{"formula": "Y₂Cu₄As₅", "sg": "I4/mmm, No. 139", "case": "+1.6% axial strain in the [110] direction", "xc": "DFT-r2SCAN", "electronic density of states near the Fermi level (within about 0.4 eV) [states/eV per atom]": 0.299, "strain energy per atom [meV per atom]": 1.658, "uniaxial stress (+ tensile, − compressive) [GPa]": 1.649}
{"formula": "HfTaO₄", "sg": "P4/nmm, No. 129", "case": "at 15 GPa", "xc": "DFT-r2SCAN", "remark": "doubtful: the average over energy may be far from the value at the Fermi level itself, and can even change the other way", "electronic density of states near the Fermi level (within about 0.4 eV) [states/eV per atom]": 0.629}
{"formula": "MgY₂Ni₉", "sg": "R3m, No. 160", "case": "under biaxial strain of -1.5% in the (10-10) plane", "xc": "DFT-HSE06", "electronic density of states near the Fermi level (within about 0.4 eV) [states/eV per atom]": 0.339, "electron spin polarization in an energy window around EF [%]": -18.92, "maximum local spin moment [Bohr magnetons]": 0.796}
{"formula": "Cu₂ZnSnS₄ (CZTS)", "sg": "Ama2, No. 40", "case": "+2.4% [100] uniaxial strain, lateral dimensions fixed", "xc": "DFT-PBEsol", "electronic density of states near the Fermi level (within about 0.4 eV) [states/eV per atom]": 0.315, "strain energy per atom [meV per atom]": 3.405, "uniaxial stress (+ tensile, − compressive) [GPa]": 2.351}
{"formula": "NbSn₂PtTe₈", "sg": "P2/m, No. 10", "xc": "MS1", "electronic density of states near the Fermi level (within about 0.4 eV) [states/eV per atom]": 0.532}
{"formula": "Rh₄AuMg₃", "sg": "I4₁/amd, No. 141", "case": "at 10 GPa", "xc": "DFT (LDA)", "electronic density of states near the Fermi level (within about 0.4 eV) [states/eV per atom]": 0.808}
{"formula": "MnGa2BiO8", "sg": "Cmmm", "case": "on the lattice of MnGa2SbO8", "xc": "DFT (LDA)", "electronic density of states near the Fermi level (within about 0.4 eV) [states/eV per atom]": 0.270, "electron spin polarization in an energy window around EF [%]": 55.07, "maximum local spin moment [Bohr magnetons]": 1.788}
{"formula": "Ba₆Zn₂HgIn₃", "sg": "Immm, No. 71", "case": "under +4.5% shear between [010] and [100]", "xc": "DFT-r2SCAN", "electronic density of states near the Fermi level (within about 0.4 eV) [states/eV per atom]": 0.740, "strain energy per atom [meV per atom]": 4.448, "σ_shear [GPa]": 0.863}
{"formula": "Ti3VAl2N2", "sg": "P-3m1", "xc": "DFT-HSE06", "electronic density of states near the Fermi level (within about 0.4 eV) [states/eV per atom]": 0.329}
{"formula": "ZrTa2Fe3", "sg": "P4/mmm", "case": "spins alternating (100) planes", "xc": "TM", "electronic density of states near the Fermi level (within about 0.4 eV) [states/eV per atom]": 0.761, "maximum local spin moment [Bohr magnetons]": 1.082}
{"formula": "HfVO₄", "sg": "P4/nmm, No. 129", "xc": "HLE17", "electronic density of states near the Fermi level (within about 0.4 eV) [states/eV per atom]": 0.184, "electron spin polarization in an energy window around EF [%]": 83.27, "maximum local spin moment [Bohr magnetons]": 1.286}
{"formula": "V₃Mo₃Sn₂", "sg": "R-3, No. 148", "xc": "DFT-PBEsol", "electronic density of states near the Fermi level (within about 0.4 eV) [states/eV per atom]": 0.590}
{"formula": "Ca₃Cu₇MgZn", "sg": "R-3m, No. 166", "case": "0% unlike-species pairs, R-3m ordering", "xc": "DFT-PBEsol", "electronic density of states near the Fermi level (within about 0.4 eV) [states/eV per atom]": 0.488, "energy difference ΔE with respect to the R3m ordered configuration [meV per atom]": 5.499}
{"formula": "Ta4ReSe10", "sg": "Cm", "xc": "DFT-PBEsol", "electronic density of states near the Fermi level (within about 0.4 eV) [states/eV per atom]": 0.433}
{"formula": "ZrMn₂Zn₃", "sg": "P4/mmm, No. 123", "xc": "SCAN", "electronic density of states near the Fermi level (within about 0.4 eV) [states/eV per atom]": 0.500, "maximum local spin moment [Bohr magnetons]": 3.930}
{"formula": "HfNb₆C₂N₅", "sg": "Imm2, No. 44", "case": "at 12 GPa", "xc": "DFT-r2SCAN", "electronic density of states near the Fermi level (within about 0.4 eV) [states/eV per atom]": 0.388}
{"formula": "CoZr₄N₅", "sg": "I4/m, No. 87", "case": "spin-paired calculation", "xc": "HISS", "electronic density of states near the Fermi level (within about 0.4 eV) [states/eV per atom]": 0.253}
{"formula": "CoFe", "sg": "P-3m1, No. 164", "xc": "DFT-PBEsol", "electronic density of states near the Fermi level (within about 0.4 eV) [states/eV per atom]": 0.807, "electron spin polarization in an energy window around EF [%]": -53.62, "arithmetic mean of the Voigt and Reuss shear moduli [GPa]": 110.0, "Hill-averaged Young's modulus [GPa]": 283.9, "single-crystal elastic constant C11 [GPa]": 402.6, "single-crystal elastic constant C12 [GPa]": 159.1}
{"formula": "LaRuIrAsP", "sg": "C222, No. 21", "xc": "MS0", "electronic density of states near the Fermi level (within about 0.4 eV) [states/eV per atom]": 0.453}
{"formula": "PtTiNb₂S₈", "sg": "P3m1, No. 156", "xc": "rev-vdW-DF2", "electronic density of states near the Fermi level (within about 0.4 eV) [states/eV per atom]": 0.383}
{"formula": "ScMo₂B₆", "sg": "P6/mmm, No. 191", "xc": "DFT-HSE06", "electronic density of states near the Fermi level (within about 0.4 eV) [states/eV per atom]": 0.325, "arithmetic mean of the Voigt and Reuss shear moduli [GPa]": 210.2, "Hill-averaged Young's modulus [GPa]": 506.5, "single-crystal elastic constant C11 [GPa]": 626.6, "single-crystal elastic constant C12 [GPa]": 109.4, "single-crystal elastic constant C13 [GPa]": 179.1}
{"formula": "Cu₂CoS₃", "sg": "Pmmn, No. 59", "case": "-0.5% axial strain in the [001] direction", "xc": "DFT-PBEsol", "electronic density of states near the Fermi level (within about 0.4 eV) [states/eV per atom]": 0.662, "strain energy per atom [meV per atom]": 0.022, "uniaxial stress (+ tensile, − compressive) [GPa]": -0.149}
{"formula": "TiCr₂NbO₈", "sg": "C222, No. 21", "xc": "AM05", "electronic density of states near the Fermi level (within about 0.4 eV) [states/eV per atom]": 0.312, "electron spin polarization in an energy window around EF [%]": 98.65, "maximum local spin moment [Bohr magnetons]": 2.347}
{"formula": "CrZr₂NbN₄", "sg": "I-4m2, No. 119", "case": "spin-paired calculation", "xc": "DFT-r2SCAN", "electronic density of states near the Fermi level (within about 0.4 eV) [states/eV per atom]": 0.634}
{"formula": "MoWTl2O8", "sg": "Pmmm", "xc": "rMS-RPBEl", "electronic density of states near the Fermi level (within about 0.4 eV) [states/eV per atom]": 0.284}
{"formula": "NpGe₃", "sg": "P4/mmm, No. 123", "xc": "BEEF-vdW", "electronic density of states near the Fermi level (within about 0.4 eV) [states/eV per atom]": 1.366, "maximum local spin moment [Bohr magnetons]": 3.585}
{"formula": "TaVAl6", "sg": "P4/mmm", "xc": "DFT-r2SCAN", "electronic density of states near the Fermi level (within about 0.4 eV) [states/eV per atom]": 0.194}
{"formula": "SrPdFeAs2", "sg": "F222", "xc": "DFT-PBEsol", "electronic density of states near the Fermi level (within about 0.4 eV) [states/eV per atom]": 0.579, "maximum local spin moment [Bohr magnetons]": 2.264}
{"formula": "Ni₂Cu₄Al₉", "sg": "P-3m1, No. 164", "xc": "optB88-vdW", "electronic density of states near the Fermi level (within about 0.4 eV) [states/eV per atom]": 0.241}
{"formula": "IrCr2SbO8", "sg": "Cmmm", "case": "-0.75% uniaxial strain along [001]", "xc": "DFT-r2SCAN", "remark": "doubtful", "electronic density of states near the Fermi level (within about 0.4 eV) [states/eV per atom]": 0.209, "electron spin polarization in an energy window around EF [%]": 85.44, "maximum local spin moment [Bohr magnetons]": 2.641, "strain energy per atom [meV per atom]": 0.807, "uniaxial stress (+ tensile, − compressive) [GPa]": -3.076}
{"formula": "La8IrRuZn6", "sg": "Cmmm", "case": "at 2 GPa", "xc": "DFT-r2SCAN", "electronic density of states near the Fermi level (within about 0.4 eV) [states/eV per atom]": 0.698}
{"formula": "Nb₂TaVSi₄Sb₄", "sg": "I4mm, No. 107", "xc": "DFT-PBEsol", "electronic density of states near the Fermi level (within about 0.4 eV) [states/eV per atom]": 0.256}